Calculated properties

rev-vdW-DF2 gives WSeTe (Cmc2$_{1}$) a ΔE relative to the Pnnm configuration of 13.83 meV/atom.